First-principles data

When the complex formed by Ga incorporated on the Zr sublattice and N incorporated on the O sublattice (GaZr–NO) in m-ZrO2 (charge +1, spin 1/2, on the O site with 3 Zr at a mean 2.09 Å, about C1 symmetry, nucleus: Zr with 7 O at 2.02 to 2.37 Å, 3.29 Å from the atom with the most spin) is calculated with DD-PBE0 on HSE06 geometries (remark: this charge is never the stable one; the isotropic part is numerically unsure by about 3 MHz; the isotropic part lacks core polarization), the isotropic ⁹¹Zr hyperfine coupling a is -8.74 MHz.

When the complex formed by Y incorporated on the Hf sublattice and H in an interstitial position (Y_Hf–H_i) in ZrHfO4 in No. 7 (polar orthorhombic phase, Hf and Zr in alternate (001) planes, charge +1, spin 1/2, about C1 symmetry, nucleus: Zr with 7 O at 2.09 to 2.27 Å, 2.11 Å from the atom with the most spin) is calculated with PBEsol on HSE06 geometries (remark: the isotropic part is numerically unsure by about 3 MHz; the isotropic part lacks core polarization), the isotropic ⁹¹Zr hyperfine coupling a is 8.08 MHz.